Computed values

amorphous InGaZnO4 of low density (4.75 g/cm³), O atom (bonded to 2 Ga and 1 Zn at 1.81 to 2.00 Å), defect-free, quenched sample 8
functional: r2SCAN with semicore states
remark: such values missed their lab check; a learned potential made the glass
quadrupole coupling C_Q of ¹⁷O: 4.95 MHz

non-crystalline In–Ga–Zn oxide with [In]:[Ga]:[Zn] = 2:1:3, O atom (bonded to 3 In and 1 Zn; 3.12 Å from the defect) at an O vacancy holding one H (charge -1; as H on metal; the missing O was bonded to 1 In and 2 Zn; nearest metals Zn at 1.9 Å, Zn at 2.2 Å, In at 2.4 Å, In at 2.8 Å and Zn at 3.1 Å)
functional: LAK on r2SCAN geometries
remark: such values missed their lab check; a learned potential made the glass; it may ionize in a larger cell; metals trap two of the electrons, and in HSE06 such forms are almost never as stable as charge +1
quadrupole coupling C_Q of ¹⁷O: 2.42 MHz

non-crystalline In–Ga–Zn oxide with [In]:[Ga]:[Zn] = 1:1:2, O atom (bonded to 2 In and 1 Ga; 4.00 Å from the defect) at an O vacancy holding one H (charge +1; as H on metal; the missing O was bonded to 1 In and 2 Zn; nearest metals Zn at 1.8 Å, In at 2.0 Å, Zn at 2.8 Å, Zn at 2.9 Å and Zn at 3.0 Å)
functional: DFT (r2SCAN)
remark: such values missed their lab check; a learned potential made the glass
quadrupole coupling C_Q of ¹⁷O: 5.16 MHz
field-gradient asymmetry η: 0.57

amorphous In-Zn oxide (In:Zn = 1:3), O atom (bonded to 1 In and 3 Zn at 1.96 to 2.18 Å), defect-free, quenched sample 1
functional: LAK on r2SCAN geometries
remark: such values missed their lab check; a learned potential made the glass; the sign means little, as η is near 1
quadrupole coupling C_Q of ¹⁷O: 1.50 MHz

amorphous In2O3, O atom (bonded to 4 In; 3.12 Å from the defect) at an O vacancy (charge 0; the missing O was bonded to 3 In; nearest metals In at 1.9 Å, In at 2.4 Å, In at 3.1 Å, In at 3.7 Å and In at 3.8 Å)
functional: DFT (r2SCAN)
remark: such values missed their lab check; a learned potential made the glass; the structure isn't a minimum in HSE06; it may ionize in a larger cell; includes a lasting rearrangement of the glass
quadrupole coupling C_Q of ¹⁷O: -2.98 MHz
field-gradient asymmetry η: 0.25

amorphous In-Ga-Zn oxide (In:Ga:Zn = 4:2:3), O atom (bonded to 1 In, 2 Ga and 1 Zn; to 1 In and 2 Ga without the defect; 3.50 Å from the defect) at interstitial H (charge +1; as a hydroxyl; nearest metals Zn at 2.5 Å, Zn at 2.5 Å, In at 2.5 Å, Ga at 2.8 Å and Ga at 2.8 Å)
functional: DFT (r2SCAN)
remark: such values missed their lab check; a learned potential made the glass
quadrupole coupling C_Q of ¹⁷O: 3.33 MHz
field-gradient asymmetry η: 0.35

Ga-Zn-O in the amorphous phase (Ga:Zn at. ratio 1:1), O atom (bonded to 2 Ga and 1 Zn; to 2 Ga without the defect; 3.07 Å from the defect) at interstitial H (charge -1; as H on metal; nearest metals Zn at 1.6 Å, Ga at 2.6 Å, Zn at 2.6 Å, Zn at 3.0 Å and Ga at 3.1 Å)
functional: HSE06 on r2SCAN geometries
remark: such values missed their lab check; a learned potential made the glass; usually not the lowest form at this charge; the sign means little, as η is near 1
quadrupole coupling C_Q of ¹⁷O: 5.18 MHz